Calculated properties

| crystal | theory | remark | result |
|---|---|---|---|
| oxidative addition reaction Co(CO)<sub>2</sub>(NO) + SiH<sub>2</sub>Cl<sub>2</sub> → CoH(SiHCl<sub>2</sub>)(CO)<sub>2</sub>(NO) in the gas phase | ωB97X-D3(BJ) | spin-contaminated | Hirshfeld charge on the Co in the first reactant 0.10 e |
| the gas-phase oxidative addition Co(CO)3 + HI → CoHI(CO)3 | ωB97X-D3(BJ) | - | Hirshfeld charge on the Co in the first reactant 0.06 e; I-H distance (reacting bond in the second reactant) 1.61 Å; I-H Mayer bond order (reacting bond in the second reactant) 0.99; Hirshfeld charge on the I in the second reactant -0.06 e |
| oxidative addition reaction CoCl<sub>2</sub> + H<sub>2</sub> → CoH<sub>2</sub>Cl<sub>2</sub> in the gas phase | ωB97X-D3(BJ) | - | Hirshfeld charge on the Co in the first reactant 0.44 e; H-H distance (reacting bond in the second reactant) 0.76 Å; H-H Mayer bond order (reacting bond in the second reactant) 1.00 |
| the gas-phase oxidative addition Co(CO)3 + SiH2Cl2 → CoH(SiHCl2)(CO)3 | ωB97X-D3(BJ) | - | Hirshfeld charge on the Co in the first reactant 0.06 e; Si-H distance (reacting bond in the second reactant) 1.47 Å; Si-H Mayer bond order (reacting bond in the second reactant) 0.94; Hirshfeld charge on the Si in the second reactant 0.35 e |